Calculated properties

Within WC, a freestanding sheet of PtSnTe4 is found to have a work function of 4.75 eV.